DFT results

gas-phase dissociative ionization e⁻ + AlMe(SiMe3) → AlMe⁺ + SiMe3 + 2 e⁻; CCSD(T)//ωB97X-D3(BJ) (remark: not checked against measurements); minimum energy thermochemically required for the reaction at 0 K: 9.23 eV
gaseous SiFCl3, name: trichlorofluorosilane; r2SCAN-D4//ωB97X-D3(BJ) (remark: this method's mean absolute error is over its lab check's limit); vertical ionization energy: 11.44 eV; EA_ad: 0.76 eV
H-terminated Si(001)-(2×1), reaction H* + H* → H2(g) (recombinative desorption; both atoms leave one Ge atom) with both atoms from the first of two neighbouring top atoms that aren't dimerised (GeH-H and GeH-H), 2.36 nm² supercell; transition-state theory on RPBE//r2SCAN+rVV10 (remark: r2SCAN+rVV10 missed its lab check on barriers); base-10 logarithm of the barrier-crossing rate constant in s⁻¹ at 400 °C: 2.2; base-10 logarithm of the barrier-crossing rate constant in s⁻¹ at 600 °C: 4.9; base-10 logarithm of the barrier-crossing rate constant in s⁻¹ at 800 °C: 6.5; base-10 logarithm of the barrier-crossing rate constant in s⁻¹ at 1000 °C: 7.7
the reaction SiHCl* → SiCl* + H* on Ni/Si-terminated NiSi(010) (axes b < a < c); RPBE//rev-vdW-DF2 (remark: not checked against measurements); reaction energy with each species adsorbed separately: -0.29 eV
reactant complex of the gas-phase ligand exchange Si(CH3)3(N(CH3)2) + AlCl3 → SiCl(CH3)3 + Al(N(CH3)2)Cl2, spin-zero state; PW6B95-D3(BJ)//ωB97X-D3(BJ) (remark: not checked against measurements); ΔH_298 with respect to the isolated reactants: -171.4 kJ/mol
a (001) superlattice of rutile TiO2 and SiO2, 3 and 3 cation planes in turn, stress-free, space group Amm2, the ideal rutile cell's axes a ≤ b; r2SCAN+rVV10 (remark: not checked against measurements; the cell is polar, so this may be a frozen ferroelectric's response; undoped rutile TiO2 comes out much too soft); ionic polarisation using formal charges: 16.8 μC cm⁻²
wurtzite-type AlN with lanthanum substituted on 8.33% of the cation sites, cell relaxed to zero stress, single Al44La4N48 SQS, all units switched together via the layered hexagonal phase; r2SCAN+rVV10; volume per cation at the transition state: 21.25 Å³; saddle-point c/a ratio: 1.287; calculated E_g (at the transition state): 2.87 eV
O-covered Mo(110) (0.50 ML, threefold sites, 2×1), N atom (bonded to 3 C, and to Mo of the surface) of intact adsorbed NMe3, adsorbed at a surface density of 0.89 × 10¹⁴ per cm²; r2SCAN ΔSCF on r2SCAN+rVV10 geometries (remark: not checked against measurements); core-level N 1s binding-energy shift (relative to N bonded to 3 C in gaseous NMe3, after adding the adsorbate-free surface's work function): 0.00 eV; initial-state part of the N 1s shift (relative to N bonded to 3 C in gaseous NMe3, after adding the adsorbate-free surface's work function): 2.54 eV; final-state (screening) part of the N 1s shift (relative to N bonded to 3 C in gaseous NMe3, after adding the adsorbate-free surface's work function): -2.54 eV